Computed values

| crystal | space group | case | functional | remark | result |
|---|---|---|---|---|---|
| clean Ir(111) | - | band of the skeletal bend at CH bonded to two C and Ir (mixed with the rock of CH3 bonded to Pt; skeletal bend at Pt bonded to four C and three Ir; the higher in wavenumber of 2 such; one mode per cell) at the reacting site after the step Pt(MeCp)Me3 → Pt(MeCp)Me2* + Me*, 1.0 nm² cell | rev-vdW-DF2 | such values missed their lab check in r2SCAN+rVV10; other bonds also changed, which the equation doesn't show; the product may have lower forms | harmonic vibrational wavenumber ν̃ 776 1/cm |
| AlN(101̄0) passivated with one OH group on every outermost Al and one H atom on every outermost N | - | band of the O-H stretch of OH bonded to Al (one mode per cell) at the reacting site after the step O-H* + HfCl4 → O-HfCl3* + HCl, 0.9 nm² cell | HSE06-D3(BJ) | the product may have lower forms | harmonic vibrational wavenumber ν̃ 3881 1/cm |
| the reaction AlH2(Me-amd)* → AlH(Me-amd)* + H* on Co(0001) | - | Me-amd: N,N'-dimethylacetamidinate | harmonic transition-state theory on RPBE//rev-vdW-DF2 | the barrier may be too low, as DFT didn't follow the whole path | log10(k_f/s⁻¹) at 200 °C 13.0; log10(k_f/s⁻¹) at 300 °C 13.1; log10(k_f/s⁻¹) at 400 °C 13.1; log10 of the reverse rate coefficient in s⁻¹ per surface site at 300 °C, for unit coverages of the reacting species -2.3; log10 of the reaction probability per incident gas molecule at 300 °C -2.6 |
| monoclinic HfO₂ | No. 14 | Se atom occupying an O lattice site, charge +1, spin 1/2, on the O site with 3 Hf at a mean 2.08 Å, about C1 symmetry, nucleus: Hf with 6 O at 2.04 to 2.27 Å and 1 Se at 2.52 Å, 2.52 Å from the atom with the most spin | DD-PBE0 on HSE06 geometries | this charge is never the stable one | Voronoi atomic spin population ρ 0.029 electrons |
| 3C-SiC | No. 216 | B atom occupying a Si lattice site adjacent to a B atom occupying a C lattice site, 3C polytype, charge -1, spin 1/2, about C3v symmetry, nucleus: B with 3 C at 1.70 Å, part of the defect, 2.06 Å from the atom with the most spin | r²SCAN on HSE06 geometries | in a test radical the isotropic part was over 25% off the all-electron value | isotropic ¹¹B hyperfine coupling constant 23.6 MHz; A_dip(¹¹B) (A∥ = A_iso + 2A_dip) 17.9 MHz |
| ZnInGaO₄ | No. 160 | Pt atom occupying an In lattice site, ordered model, charge +1, no free-carrier scattering, 1e20 defects/cm³ | r²SCAN + T-matrix and Boltzmann transport | this method missed its lab check on dopants that give free carriers; the real, disordered material conducts heat much less well | mean phonon-defect scattering rate at 2 THz (mass perturbation only) 10 ns⁻¹ |
| Si-I | - | substitutional Te impurity adjacent to a substitutional B impurity, charge 0, spin 1/2, about Cs symmetry, nucleus: Si with 4 Si at 2.35 to 2.36 Å, 5.78 Å from the atom with the most spin, mean of 4 alike | DD-PBE0 on HSE06 geometries | the cell is far too small for this state; sensitive to the k-mesh | Voronoi atomic spin population ρ 0.005 electrons |
| amorphous Ga₂O₃ | - | O atom (bonded to 3 Ga; 2.10 Å from the defect) at an O vacancy holding two H (charge +2; as one H on metal and a hydroxyl; the missing O was bonded to 3 Ga; nearest metals Ga at 1.8 Å, Ga at 1.9 Å, Ga at 2.3 Å, Ga at 3.0 Å and Ga at 3.7 Å) | r2SCAN | not checked against measurements; a learned potential made the glass; without the cell's charged background, about 0.2 eV higher per unit of positive charge; with the core hole its sign may differ | O 1s binding energy shift in the initial-state approximation, relative to the O mean in the pristine film 0.69 eV; initial-state ΔBE(O 1s) vs. the same atom without the defect 1.24 eV |
| Si(OH)₃–OSi(OH)₂F + H₃O⁺(aq) (Si–O acid hydrolysis, SiO₂ cluster model) | - | 3 further explicit waters, etchant at 1 mol/L, associative path | PBE0-D3(BJ)/SMD//B3LYP-D4 | this method missed its lab check; a structure keeps a stray imaginary mode; probably too high, as the hydronium must stay beside the bond | Gibbs energy of the third activated complex (breaking of the Si-O bond and transfer of H) minus that of the separated reactants at 25 °C 89.7 kJ/mol |
| amorphous Ga-Zn oxide (Ga:Zn = 5:1) | - | O atom (bonded to 3 Ga; 3.58 Å from the defect) at an O vacancy holding one H (charge +1; as H on metal; the missing O was bonded to 3 Ga; nearest metals Ga at 1.6 Å, Ga at 1.9 Å, Ga at 3.0 Å, Ga at 3.2 Å and Ga at 3.6 Å) | r2SCAN | not checked against measurements; a learned potential made the glass; includes a lasting rearrangement of the glass; without the cell's charged background, about 0.2 eV higher per unit of positive charge; with the core hole its sign may differ | O 1s binding energy shift in the initial-state approximation, relative to the O mean in the pristine film -0.30 eV; initial-state ΔBE(O 1s) vs. the same atom without the defect 0.18 eV |
| reaction Hf(NH3)Cp2Cl2* → Hf(NH2)Cp2Cl2* + H* on Hf/N-terminated HfN(100) | - | - | harmonic transition-state theory on RPBE//rev-vdW-DF2 | an adsorbate's ring lies on the surface, and has nearly left its metal; the barrier may be far too high, as the path may not begin at the reactant's lowest pose; only an estimate, as no saddle converged | log10 of the reverse rate coefficient in s⁻¹ per surface site at 300 °C, for unit coverages of the reacting species -9.8 |
| α-quartz SiO2(0001) with 9.7 geminal silanols per nm², after 9.7 exchanges per nm² of OH for F | - | one impact of a neutral 25 eV Ar atom, incident along the normal, aimed at a point 0.1 Å from the highest Si atom, on a line that passes 0.91 Å from F 1.3 Å above the top and 0.10 Å from Si at the top, slab at 0 K, depths below the host's highest atom, negative above it | r²SCAN molecular dynamics | the total energy wasn't well conserved; one trajectory, not a mean | increase in potential energy at t = 63.9 fs 14.31 eV; increase in potential energy at t = 127.5 fs 13.37 eV; increase in potential energy at t = 210.1 fs 11.42 eV; increase in potential energy at t = 251.5 fs 9.25 eV; increase in potential energy at t = 334.7 fs 7.00 eV; increase in potential energy at t = 376.5 fs 6.03 eV |
| monoclinic ZrO₂ | No. 14 | vacancy on the O sublattice adjacent to a Cl atom occupying an O lattice site, charge 0, spin 1/2, on the O site with 3 Zr at a mean 2.09 Å and the O site with 3 Zr at a mean 2.09 Å, about C1 symmetry, nucleus: Zr with 6 O at 2.03 to 2.32 Å and 1 Cl at 2.47 Å, 4.59 Å from the atom with the most spin | PBEsol on HSE06 geometries | not checked against measurements | e²qQ/h (⁹¹Zr) -30.2 MHz |
| beta-Si₃N₄ | - | Si on the N site adjacent to a C atom occupying a N lattice site, in its lowest form at each charge | r2SCAN | not checked against measurements | relaxation volume in charge state 0 18.5 Å^3; strain derivative of the formation energy in charge state 0 under tensile biaxial strain in the (001) plane -743 meV/%; slope of defect formation energy vs. axial tensile strain, uniaxial stress in the [100] direction, q = 0 -215 meV/% |
| a-In-Zn-O (cation ratio In:Zn = 2:1) | - | O atom (bonded to 3 In and 1 Zn; 2.90 Å from the defect) at an O vacancy (charge 0; the missing O was bonded to 3 In; nearest metals In at 1.7 Å, In at 2.3 Å, In at 2.5 Å, In at 3.0 Å and In at 3.2 Å) | r2SCAN | such values missed their lab check; a learned potential made the glass; the structure isn't a minimum in HSE06 | ¹⁷O quadrupole coupling C_Q (eQV_zz/h) 3.11 MHz; EFG asymmetry parameter η 0.85 |
| splitting of adsorbed MoOCl into adsorbed MoO and one chlorine adatom on Si-terminated Mo₃Si(110) with silicon predeposited at an areal density of 14.8 atoms/nm² | - | 1.35 nm² cell | rev-vdW-DF2 | this method puts whole depositions too far uphill; an adsorbed state may be short-lived; the surface itself rearranges; the layer rearranges into a higher form than its reference, and a lower one may exist; the layer has a lower arrangement that the search missed | surface reaction energy ΔE, each adsorbate in its own cell 0.18 eV |